DFT results

According to DFT-PBEsol, Al3GaC2O2 (Fmm2) (+0.8% uniaxial strain along [010]) has an elastic strain energy of 0.477 meV per atom and a uniaxial tensile stress (negative in compression) of 1.666 GPa.
At the DFT-PBEsol level, ordered NaInSe₀.₅Te₁.₅ (#5) shows an incompressibility of 20 GPa.